First-principles data

Calculations on interstitial H near the interface of Al2O3 on In0.5Ga0.5As(110) (8.0 Å into the In0.5Ga0.5As from interface 2, the lower (110) face of In0.5Ga0.5As against Al2O3, bonded to 1 As at charge +1, bonded to 1 Ga at charge -1) with HISS (remark: one site in one model; one charge is only metastable; the same calculation in HSE06 missed its lab check) yield a (+1/0) charge transition level above the VBM of In0.5Ga0.5As of 1.25 eV and a (+1/-1) charge transition level above the VBM of In0.5Ga0.5As of 0.91 eV.